Simulation summary

Crystal; Space group; Functional; Theoretical smallest direct gap [eV]
In2AlN3; P3m1; GW (G0W0 from LDA); 0.938